PBE+D3(BJ) predicts that a neutral tellurium-on-tungsten antisite defect (TeW) in ordered W₀.₅Mo₀.₅Se₁.₅Te₀.₅ (space group P3m1, no. 156) (24-atom simulation cell) has a mean outward shift of the defect site's first shell of neighbours of 0.146 Å and a largest shift of a host atom of 0.218 Å. GGA-PBEsol predicts that tungsten replacing tantalum (WTa) in TaMo intermetallic (space group Cmmm, no. 65) (1 of 16 replaced) has a substitution energy of -0.04 eV. PET-OMat-S (machine-learned potential) gives CuAu-ordered In₀.₅Ga₀.₅P a bulk modulus of 67 GPa. GGA-PBEsol predicts that an atomically thin sheet of tantalum molybdenum selenide (TaMoSe₄) has a work function of 5.47 eV. WC predicts that zinc replacing gallium (ZnGa) in Be₄ReGa intermetallic (space group F-43m, no. 216) (1 of 4 replaced) has a density of states within about 0.4 eV of the Fermi level of 0.465 states/eV per atom. PET-OMat-S (machine-learned potential) gives In₃Al₃As₂Sb₄ (space group Cm, no. 8) a formation energy of -0.15 eV per atom. GGA-PBE gives Bi substituting for Ge in NaAlGe (space group P4/nmm) (1 in 8) a density of states within about 0.4 eV of the Fermi level of 0.178 states/eV per atom. GGA-PBEsol predicts that lanthanum scandium tantalum oxide (LaScTa₂O₈) (space group Cm, no. 8) has a formation energy of -3.23 eV per atom. GGA-PBEsol predicts that MgPb₄SnSe₄S₂ (space group P2/m, no. 10) (remark: doubtful: it includes the strain energy of another functional's geometry) has a formation energy of -0.61 eV per atom. r2SCAN+D3(BJ) gives a neutral magnesium vacancy (VMg) (6-fold site) in magnesium antimonide (Mg₃Sb₂) (space group C2/m, no. 12) (-2% biaxial strain in the (10-10) plane, 30-atom supercell) a theoretical widest gap near the Fermi level of 0.367 eV and a theoretical gap between filled and empty levels of 0.000 eV. In experiments on undoped Mg3Sb2 (P-3m1), the band gap is 0.8 eV. optB88-vdW gives GaAsP2 (space group Cm) a theoretical band gap of 0.37 eV. r²SCAN gives YCu (space group Pm-3m) a density of states within about 0.4 eV of the Fermi level of 0.620 states/eV per atom.